Compound & Case & Method & Remark & Result \\
\hline
F diffusion along the coherent interface of W(001) with TiN(001) & surface cell ratio 1:1, misorientation 0°, ε1 = 5.9% and ε2 = 5.9% in TiN & RPBE & the same calculation in r2SCAN missed its lab check; an idealized interface; metastable, as the host can rebuild around the defect & barrier to interstitial diffusion of F along [010] 0.69 eV; barrier to interstitial diffusion of F along [-100] 0.69 eV \\
amorphous multicomponent oxide with In, Ga and Zn cations in a mole ratio of 2:3:1 & O atom (bonded to 1 In and 2 Ga; 2.30 Å from the defect) at interstitial H (charge +1; as a hydroxyl; nearest metals Ga at 2.4 Å, In at 2.5 Å, Ga at 2.5 Å, Ga at 2.8 Å and Ga at 3.0 Å) & HSE06 on r2SCAN geometries & such values missed their lab check; a learned potential made the glass; includes a lasting rearrangement of the glass & C_Q(¹⁷O) 5.54 MHz \\